Computed values

Q: What does r²SCAN give for O interstitial in amorphous In-Ga-Zn-O (In:Ga:Zn = 1:4:1) (charge -1, with O bonded to Ga at 1.88 Å, Ga at 1.89 Å) (remark: a learned potential made the glass; a lower form of another sort isn't counted)?
A: The Bader charge of that O is -0.99 e.

Task: estimate the r²SCAN result for interstitial oxygen in low-density amorphous InGaZnO$_{4}$ (5.53 g/cm³) (in the -1 charge state, where oxygen bonds to indium atoms at 2.04, 2.06 and 2.11 Å) (remark: a learned potential made the glass).
Answer: Bader charge of that O -1.24 e

Task: estimate the r²SCAN result for interstitial O in amorphous In-Ga oxide (In:Ga = 1:5) (charge -1, with O bonded to Ga at 1.87 Å, Ga at 1.94 Å, In at 2.07 Å) (remark: a learned potential made the glass).
Answer: Bader charge of that O -1.11 e

Q: What does r²SCAN give for interstitial oxygen in amorphous indium gallium oxide (In:Ga = 1:1) (defect charge state -1, O forming bonds of 2.15 Å with Ga and of 2.19 and 2.44 Å with In) (remark: a learned potential made the glass)?
A: The Bader charge of that O is -0.88 e.

Task: estimate the r²SCAN result for interstitial O in amorphous In-Ga-Zn oxide (In:Ga:Zn = 2:1:3) (charge -1, with O bonded to Ga at 1.94 Å, Zn at 1.94 Å, Zn at 1.96 Å) (remark: a learned potential made the glass).
Answer: Bader charge of that O -1.00 e

Q: What does r²SCAN give for O interstitial in amorphous In-Ga-Zn-O (In:Ga:Zn = 4:2:3) (charge -1, with O bonded to Zn at 2.03 Å, In at 2.18 Å, In at 2.43 Å, In at 2.65 Å) (remark: a learned potential made the glass)?
A: The Bader charge of that O is -0.97 e.

Q: What does r²SCAN give for interstitial O in amorphous In-Ga-Zn oxide (In:Ga:Zn = 4:1:1) (charge -1, with O bonded to In at 2.13 Å, In at 2.22 Å, In at 2.33 Å, In at 2.37 Å) (remark: a learned potential made the glass)?
A: The Bader charge of that O is -1.10 e.

Q: What does r²SCAN give for interstitial oxygen in amorphous indium zinc oxide (In:Zn = 1:1) (charge -1, with O bonded to Zn at 1.94 Å, Zn at 2.14 Å, In at 2.17 Å, In at 2.19 Å) (remark: a learned potential made the glass)?
A: The Bader charge of that O is -1.14 e.

Task: estimate the r²SCAN result for O interstitial in amorphous In-Ga-Zn-O (In:Ga:Zn = 3:2:1) (charge -1, with O bonded to Ga at 1.89 Å, In at 2.26 Å) (remark: a learned potential made the glass).
Answer: Bader charge of that O -0.79 e

Q: What does r²SCAN give for O at an interstitial site in a-In$_{2}$O$_{3}$ (charge -1, with O bonded to In at 2.14 Å, In at 2.15 Å, In at 2.20 Å, In at 2.24 Å) (remark: a learned potential made the glass)?
A: The Bader charge of that O is -1.30 e.